Calculated properties

r2SCAN+rVV10 on rev-vdW-DF2 geometries predicts that an ordered monolayer of the phosphonic acid C7H9O3P (R-PO(OH)2 → RPO3H* + H*, R = benzyl, H* on a surface anion) on pristine (0001) face of the α polymorph of Al2O3 (areal density 3.41 nm⁻², 2-molecule supercell) (remark: not checked against measurements; protons moved, so the layer isn't quite the equation's product; includes a rearrangement of the surface) has an energy of reaction per attached molecule starting from the unfunctionalised substrate and the gas (negative if downhill) of -4.25 eV. B3LYP-D4/C-PCM gives TS1 (Al(OH)2(H2O)-NHAl(OH)2(H2O) + H2SO4, Al–N cleavage, AlN cluster model, aq.) (3 further explicit waters, etchant at 1 mol/L, its parts already together, a path on which the metal first binds the new group; at this point: Al-O forms) an internuclear distance of the scissile Al–N bond to the leaving group of 1.888 Å, an imaginary frequency magnitude of 76 cm-1, a forming Al–O bond distance of 2.683 Å and an angle between the forming bond and the leaving-group bond of 74 degrees. BEEF-vdW + harmonic transition-state theory on rescaled rev-vdW-DF2 geometries and vibrations predicts that outward H diffusion at the Si-terminated h-MoSi2(10-11) surface (Γ_H = 9.8 nm⁻² (7 atoms per cell), only the most weakly bound adatom moves, most stable site 2.15–4.3 Å deep → most stable site 0–2.15 Å deep, over-the-barrier only (no tunneling)) (remark: not checked against measurements) has a log₁₀[k(200 °C)/s⁻¹] of 8.9, a log₁₀[k(300 °C)/s⁻¹] of 9.7 and a log₁₀[k(400 °C)/s⁻¹] of 10.2. HSE06 predicts that a nearest-neighbor Ta_Hf–Zr_Hf pair in baddeleyite-type hafnium dioxide (charge -1, spin 1, about C1 symmetry, nucleus: Ta with 7 O at 2.10 to 2.26 Å, part of the defect and with the most spin) (remark: transition-metal guests' couplings missed their lab check; much of the isotropic part may be the PAW potential's error; the PAW potential made test molecules' isotropic parts too large; the orbital term is left out, and may be large; the isotropic part lacks core polarization; in a test radical the isotropic part was over 25% off the all-electron value) has an isotropic part a_iso of the ¹⁸¹Ta hyperfine tensor of -420 MHz. r2SCAN+rVV10//rev-vdW-DF2 gives the reaction Ti(N(CH3)2)3(Cp)* → Ti(N(CH3)2)3* + (Cp)* on Si-terminated C54-TiSi2(111) precovered with 3.3 N(CH3)2 per nm² (1.82 nm² cell) (remark: the same calculation in rev-vdW-DF2 missed its lab check on clean surfaces' barriers) an ETS − EIS, with the adsorbed reactant as initial state of 2.44 eV and a TS energy vs. gas-phase reactant of 1.68 eV. r2SCAN+rVV10 on r2SCAN geometries predicts that mode I cleavage on (110) in vanadium mononitride (Fm-3m, No. 225) (cleaved between atomic layers 1.45 Å apart, each surface terminated by both V and N) (remark: not checked against measurements; in r2SCAN the structure is unstable, or nearly so, even before it's strained; r2SCAN probably overstates the clean faces' magnetism) has a peak cohesive stress in unrelaxed cleavage, approximated by the stress at r2SCAN's peak-stress opening of 43.9 GPa. ωB97M-V/SMD//B3LYP-D4 predicts that the aqueous oxidation of the Si-H bond of Si(SiH3)2(OH)-H (a cluster model of silicon) by ClO⁻ (3 further explicit waters, etchant at 1 mol/L, multistep oxidation) (remark: this method missed its lab check) has a ΔG(separated reactants → reactant complex) at 25 °C of 17.6 kJ/mol, a G_rel of the 1st TS (forming Si–O bond, 25 °C, zero at separated reactants) of 28.6 kJ/mol, a Gibbs free energy of the intermediate (adduct) relative to the separated reactants at 25 °C of 23.4 kJ/mol, a G(TS2) − G(separated reactants), H–O forming, Si–H breaking, O–Cl breaking, 25 °C of 70.9 kJ/mol and a relative free energy of the product complex (PC) at 25 °C, with the sum of the isolated reactants set to zero of -404.0 kJ/mol. HSE06 on r2SCAN+rVV10 geometries gives planar-constrained hexagonal h-AlN with 16.7% of the cations replaced by In and 16.7% by Gd (zero pressure, one Al32In8Gd8N48 SQS) (remark: not checked against measurements; 4f levels left out) a VBM relative to wurtzite, aligned at the anions of 0.76 eV and a CBM relative to wurtzite CBM (aligned at the anions) of 0.09 eV. HSE06//r2SCAN+rVV10 predicts that the (001) surface of anatase TiO2, initially clean, following adsorption of 5.5 HBr nm⁻² (1.28 nm² surface cell) (remark: a rebuilt layer, which a real surface needn't reach; the starting surface has a lower form) has a vacuum level shift relative to the unmodified surface, referenced to the electrostatic potential deep in the slab of 1.44 eV. rev-vdW-DF2 predicts that the reaction AlI3* → AlI2* + I* on Al/Ni-terminated NiAl(110) precovered with 1.2 iPr-amd per nm² (1.64 nm² cell, iPr-amd: N,N'-diisopropylacetamidinate) (remark: this method missed its lab check on clean surfaces' barriers; a bond is so stretched that an adsorbate may be little more than its pieces; an adsorbed state may be short-lived; it may split as it lands; no saddle was found on the path; the top lies below the separated reactants or products) has a forward barrier on the proposed reaction coordinate, measured from the adsorbed reactant of -0.02 eV. r²SCAN predicts that a Si vacancy near the interface of Al2O3 on 4H-SiC(0001) (4.0 Å into the 4H-SiC from interface 2, the C face, (000-1), of 4H-SiC against Al2O3, at a site bonded to 4 C, Fermi level at the VBM of 4H-SiC, against Si) (remark: one site in one model; the defect moves or rebonds away from this site; not checked against measurements) has a formation energy (q = +2) of 4.68 eV and a formation energy (q = +1) of 5.42 eV. RPBE on r2SCAN geometries gives Pt_Ru in a-Ru46W28N26 (averaged over sites) (remark: not checked against measurements; a learned potential made the glass; only 1 site gave a value; sites were chosen for an easy hop of the host's atom) a dopant–vacancy pair binding energy, adjacent Ru vacancy, positive if attractive of 0.08 eV. DD-PBE0 on HSE06 geometries predicts that a nearest-neighbor Si_Hf–Si_Hf pair in ordered Hf0.5Zr0.5O2 (Pc, No. 7) (polar orthorhombic phase, Hf and Zr in alternate (001) planes, charge +1, spin 1/2, about C1 symmetry, nucleus: O with 1 Si at 1.65 Å and 2 Zr at 2.18 to 2.34 Å, 2.56 Å from the atom with the most spin) (remark: a lower, rearranged state exists) has an a_iso(¹⁷O) of -14.5 MHz, a ¹⁷O anisotropic HFCC A_aniso (A∥ = A_iso + 2A_aniso) of -9.74 MHz, an oxygen-17 quadrupole coupling constant (QCC) of -4.24 MHz and a spin density integrated over the atom's Voronoi cell of 0.055 electrons. DD-r2SCAN predicts that a nearest-neighbor Ca_Ga–H_i pair in β-gallia (Ga site with O coordination number 6 and average bond distance 2.00 Å, supercell moment 1 μB for charge +1, 0 μB for charge 0) (remark: such values missed their lab check) has a full width at half maximum of the emission band at 0 K for electron capture at charge +1 of 0.59 eV. rev-vdW-DF2 with HSE06 band edges gives Cr on Mg's site in MgZnO2 (Pmc21) (an ordered alloy, with the pure elements as reservoirs) (remark: not checked against measurements) a defect formation energy E^f for a mid-gap Fermi level of 1.57 eV and an energetically most favorable charge state, Fermi level halfway between VBM and CBM of 2 e. G0W0@ωB97X-D3(BJ)//ωB97X-D3(BJ) gives gaseous GeH2(OMe2) (name: (dimethyl ether)dihydridogermanium) an ionization energy of occupied level 7, counted from the highest, degenerate levels grouped of 15.7 eV, an ionization energy of occupied level 8, counted from the highest, degenerate levels grouped of 17.3 eV, an ionization energy of occupied level 9, counted from the highest, degenerate levels grouped of 17.4 eV and an ionization energy of occupied level 10, counted from the highest, degenerate levels grouped of 18.2 eV. r2SCAN with HSE06 band edges predicts that Sr on Ga's site in CuAu-ordered GaAlAs2 (P-4m2) (an ordered alloy, in the growth that favours it most, with chemical potentials relative to the elements of -2.57 eV for Sr and -0.8 eV for Ga) (remark: not converged with the cell's size; not checked against measurements) has a formation energy at the VBM for charge state 0 of 2.90 eV, a formation energy at the VBM for charge state -1 of 3.43 eV and a defect formation energy E^f for a mid-gap Fermi level of 2.50 eV. ωB97X-D3(BJ) predicts that the reactant complex of the gas-phase ligand exchange Pt(acac)2 + Al(CH3)2Cl → Pt(acac)Cl + Al(acac)(CH3)2 (singlet; acac: acetylacetonate) has a S_rel (298 K, 1 bar, separated reactants as zero) of -182.8 J/(mol K) and a sum of Hirshfeld charges on the atoms of the first reactant of 0.38 e. r2SCAN+rVV10 gives a surface O atom (bonded to Si, and to Si of the adsorbate; 0.1 Å above the adsorbate-free surface's top heavy atom) beside the adsorbed product of the step O-SiH(NMe2)2* + H2O2 → O-Si(NMe2)2(OH)* + H2O (earlier: SiH(NMe2)3 binds at O-H and loses NMe2 as HNMe2) on α-cristobalite SiO2(101) with 4.9 single silanols per nm² (coverage 0.61 per nm²) (remark: the product may have lower forms) a d(O–Si) of 1.60 Å and a r(O_surf–Si_ads) of 1.61 Å. HISS gives a nearest-neighbor In_Ge–V_Ge pair in germanium-I (N↑ − N↓ equivalent to 0 μB at q = -1 and 1 μB at q = -2) (remark: it has rearranged away from the named sites; the spin is unsure; such values missed their lab check) a reorganization energy in charge state -1, from the optimized geometry of charge state -2 of 0.02 eV, a Huang–Rhys factor on the q = -1 potential energy surface, starting from the q = -2 structure of 1.2, an effective vibrational quantum ħΩ at charge -1 along the generalized coordinate Q between charge states -1 and -2 of 18 meV, a reorganization energy in charge state -2, from the optimized geometry of charge state -1 of 0.02 eV, a Huang–Rhys factor on the q = -2 potential energy surface, starting from the q = -1 structure of 1.3 and an effective vibrational quantum ħΩ at charge -2 along the generalized coordinate Q between charge states -1 and -2 of 18 meV. B3LYP-D4/C-PCM gives the transition state of the first step in aqueous-phase Ga-N cleavage of the GaN model compound GaCl2(H2O)-NHGa(OH)2(H2O) by HF plus H3O⁺ (3 further explicit waters, etchant at 1 mol/L, its parts already together, a path on which the metal first binds the new group; at this point: Ga-F forms) an internuclear distance of the scissile Ga–N bond to the leaving group of 1.957 Å, an imaginary frequency magnitude of 107 cm-1, a forming Ga–F bond distance of 2.569 Å and an angle between the forming bond and the leaving-group bond of 78 degrees. HSE06 gives a nearest-neighbor S_C–S_C pair in diamond (carbon) (spin-1/2 center with charge -1, near-Cs symmetry) a combined contribution of all carbon atoms to the net spin magnetisation of 0.70 electrons and a combined contribution of all sulfur atoms to the net spin magnetisation of 0.30 electrons. HISS + transition-state theory with a kT/h prefactor predicts that a Si3≡Si• dangling bond near the Al2O3/Si(001) interface (0.5 Å into the Si from interface 2, the lower (001) face of Si against Al2O3, total charge 0, reaction: among the atoms of Si-Cl + H2O, a step that breaks Si-Cl, Al-O and O-H and forms Si-O, Al-Cl and O-H) (remark: one path at one site in one model; a more direct path may be much lower; more than one step, with one saddle converged; the products have a lower arrangement; not checked against measurements) has a log10 of the ZPE-corrected reverse rate constant in s⁻¹ at 125 °C of -1.8 and a log10 of the ZPE-corrected reverse rate constant in s⁻¹ at 400 °C of 4.4. PBEsol on HSE06 geometries gives Hf on Al's site in wurtzite AlN (P63mc) (charge -1, spin 1, about Cs symmetry, nucleus: Hf with 5 N at 2.06 to 2.80 Å, part of the defect and with the most spin) (remark: the ground state is unsure) a spin density integrated over the atom's Voronoi cell of 0.613 electrons. r²SCAN predicts that Si diffusion along the coincidence interface of Rh(111) with N-terminated WC-type TaN(0001) (matched at 16:13 surface cells, rotated by 13.9°, TaN strained by 1.5% and 1.5%) (remark: this method missed its lab check; an idealized interface) has an energy penalty for substitutional occupancy by Si relative to its most stable state there of 0.00 eV and an energy of the Si–vacancy complex on Rh sites above the most stable Si configuration there of 0.19 eV. PBE0-D3(BJ)//ωB97X-D3(BJ) gives the gas-phase dissociative electron attachment e⁻ + Nb(SiMe3)F4 → NbF4⁻ + SiMe3 (remark: not checked against measurements) a thermodynamic threshold (T = 0 K) of 0.58 eV. PBEsol predicts that the 1/2⟨110⟩ dislocation with an angle of 60° between its Burgers vector and line direction in copper (Fm-3m, No. 225) (Burgers vector b = 1/2⟨110⟩, line direction ξ = ⟨110⟩, glide on (111), dipole supercell, d_core–core = 22 Å) (remark: not checked against measurements) has a ΔV/L of the dislocation of 1.7 Å³/Å. r²SCAN gives a nearest-neighbor C_i–O_i pair in 4H-carborundum (P6_3mc, No. 186) (4H polytype, charge -1, Cs symmetry, further mode above the host's phonon bands: the highest of 2, largest on a C with 4 Si as neighbours) a harmonic vibrational frequency of 1006 cm-1. HSE06 gives Ru_Sc in cubic scandium(III) oxide (at the 8a Wyckoff position with 6 O nearest neighbours, average distance 2.12 Å) a dNN(Ru–O) at q = -1 of 2.17 Å, a Ru dopant offset from the lattice site at q = -1 of 0.00 Å, a dNN(Ru–O) at q = -3 of 2.12 Å and a Ru dopant offset from the lattice site at q = -3 of 0.33 Å. r²SCAN gives an O atom (bonded to 1 In and 2 Ga; 3.32 Å from the defect) at interstitial H (charge +1; as a hydroxyl; nearest metals Ga at 2.4 Å, Zn at 2.5 Å, Ga at 3.1 Å, Ga at 3.2 Å and Ga at 3.3 Å) in amorphous indium gallium zinc oxide with an atomic ratio of In:Ga:Zn = 1:4:1 (remark: not checked against measurements; a learned potential made the glass; includes a lasting rearrangement of the glass; without the cell's charged background, about 0.2 eV higher per unit of positive charge; with the core hole its sign may differ) a ΔEB(O 1s, initial state) with respect to the pristine-film O average of 0.14 eV and an O 1s binding energy shift in the initial-state approximation, relative to the same atom without the defect of -0.10 eV. harmonic transition-state theory on optB88-vdW//rev-vdW-DF2 gives the reaction RhCl(CO)2* → RhCl(CO)* + CO* on Si-terminated MnP-type RhSi(011) (axes b < a < c) precovered with 7.6 Cl per nm² (1.58 nm² cell) (remark: the same calculation in rev-vdW-DF2 missed its lab check on clean surfaces' barriers; the layer rearranges into a higher form than its reference, and a lower one may exist; any barrier to entering the layer is left out; may be too fast, as any rise to the separated fragments isn't counted) a log10 of the reactive sticking probability at 300 °C, assuming no blocking by the layer of 0.0. LDA predicts that NaCl-type MgO supercell (16 f.u.) with 2 Ga substituting for Mg and 1 Mg vacancy (minimum-energy configuration among those sampled, fully optimized, I4/mmm symmetry, a ≤ b ≤ c in pseudocubic notation) (remark: the same calculation in PBEsol on the r2SCAN+rVV10 structure missed its lab check) has a clamped-ion permittivity ε∞,a of 3.25, an electronic dielectric constant ε∞ along b of 3.25 and an ε^∞_cc of 3.30.